First-principles data

| Compound | Case | Theory | Remark | Result |
|---|---|---|---|---|
| Cr at the hcp Ru (21-31) twin grain boundary | solute swapped for a Ru atom 1.4 Å from the plane of the boundary, one per 0.93 nm² of boundary area | DFT-r2SCAN | this method missed its lab check | segregation energy relative to a substitutional site in bulk Ru (negative = favorable segregation) -0.13 eV |
| Sn at the coincidence interface of Ru(0001) with Ti-terminated TiN(111) | substituting on the most compressed Ru site, one solute atom per 1.01 nm², matched at 16:13 surface cells, rotated by 13.9°, TiN strained by 0.3% and 0.3% | DFT-r2SCAN | not checked against measurements; an idealized interface, with no sites tried inside the TiN | segregation energy relative to a substitutional site in bulk Ru (negative = favorable segregation) -0.06 eV |
| Re impurity at the coincidence-matched Ru(0001)/Ta(110) (bcc) heterointerface | Γ = 1/0.76 atoms/nm², 6:5 interface supercell, twisted by 19.5°, Ta lattice strained 0.2% and -1.8% | DFT-r2SCAN | not checked against measurements; an idealized interface, with no sites tried inside the Ta | lowest segregation energy, referenced to a substitutional site in bulk Ru (negative values favour segregation) -0.05 eV |
| Pd-segregated Ru(0001)/α-quartz SiO2(0001) coincidence interface, O-terminated | A = 0.82 nm² per solute, coincidence lattice of 13:4 surface meshes, azimuthal rotation 13.9°, SiO2 strained by -0.9% and -0.9% | DFT-PBEsol | not checked against measurements; an idealized interface, with no sites tried inside the SiO2 | lowest segregation energy, referenced to a substitutional site in bulk Ru (negative values favour segregation) -0.76 eV |